r²SCAN+rVV10 run on Cd2In4Sn2AsP7 in #8 finished: magnetization M = 0.00 μB per atom
r2SCAN meta-GGA run on Ti10O13N3 in #8 finished: magnetization M = 0.00 μB per atom
r2SCAN meta-GGA run on MoO3 in #13 finished: magnetization M = 0.00 μB per atom
r2SCAN meta-GGA run on Ca9Sn3O2 in #164 finished: magnetization M = 0.00 μB per atom
r²SCANh run on SnGe3S4 in #146 finished: magnetization M = 0.00 μB per atom
r2SCAN meta-GGA run on Nb4CN2 in #12 finished: magnetization M = 0.00 μB per atom
r²SCAN+rVV10 run on GeSi2As3 in #12 finished: magnetization M = 0.00 μB per atom
r2SCAN meta-GGA run on LaTa7O19 in #188 finished: magnetization M = 0.00 μB per atom